DFT results

monolayer H-MoTe2 on a polar CuBiP2S6 monolayer (√3×√3 on 1×1 cells, rotated by 30°, the polar layer strained to fit, as the polar layer's dipole switches from away from H-MoTe2 to toward it) was studied in HSE06-D3(BJ) on r2SCAN+rVV10 geometries (remark: not checked against measurements; probably too large, from the D3 term), where its ΔE/A equals -3.48 meV/Å^2.

Within HSE06-D3(BJ) on r2SCAN+rVV10 geometries, a single GaS sheet placed on a single polar sheet of CuBiP2S6 (supercell √3×√3 over 1×1, rotated 30°, polar layer adapted to fit, change from the polar dipole pointing away from GaS to pointing toward GaS) (remark: not checked against measurements; probably too large, from the D3 term) is found to have a ΔE/A of -2.42 meV/Å^2.

monolayer HfS2 on a polar monolayer of CuGaP2Se6 (√3×√3 on 1×1 cells, rotated by 30°, the polar layer strained to fit, as the polar layer's dipole switches from away from HfS2 to toward it) was studied in r2SCAN+rVV10 (remark: not checked against measurements), where its ΔE/A equals -1.03 meV/Å^2, its change in electrostatic potential difference (top vacuum minus bottom vacuum) equals 0.684 V, its ΔVBO (HfS2 VBM − polar-layer VBM) equals -0.302 eV, its conduction-band offset shift Δ[E_c(HfS2) − E_c(polar layer)] equals -0.339 eV and its Δ[⟨φ⟩(HfS2 atoms) − ⟨φ⟩(polar-layer atoms)] equals 0.326 V.